First-principles data

| Crystal | Space group | Functional | Cell volume per atom [Å³ per atom] |
|---|---|---|---|
| Pd4Mo | R-3m | SCAN+rVV10 | 14.8 |